{"compound": "TiRuP", "space_group": "P-62m", "method": "RPBE + Boltzmann transport", "remark": "the same calculation in r2SCAN missed its lab check; the phonons aren't converged; the lattice has imaginary phonons at 295 K in one or more functionals; the mean free path is too short for Boltzmann transport to be reliable", "ρa(373 K), phonon-limited [μΩ cm]": 831, "electron-phonon resistivity at 373 K along [001] [μΩ cm]": 213, "average electrical resistivity over crystal directions at 373 K, phonon scattering only [μΩ cm]": 422}
{"compound": "Ni4W", "space_group": "I4/m", "method": "PBEsol + Boltzmann transport", "remark": "the same calculation in r2SCAN missed its lab check", "ρa(373 K), phonon-limited [μΩ cm]": 40.9, "electron-phonon resistivity at 373 K along [001] [μΩ cm]": 25.0, "average electrical resistivity over crystal directions at 373 K, phonon scattering only [μΩ cm]": 33.8}
{"compound": "CdPt2Ca2", "space_group": "Immm", "method": "r²SCAN + spin-orbit coupling + Boltzmann transport", "remark": "the same calculation in r2SCAN missed its lab check", "ρa(373 K), phonon-limited [μΩ cm]": 12.1, "b-axis phonon-limited resistivity at 373 K [μΩ cm]": 17.6, "electron-phonon resistivity at 373 K along [001] [μΩ cm]": 19.0, "average electrical resistivity over crystal directions at 373 K, phonon scattering only [μΩ cm]": 15.6}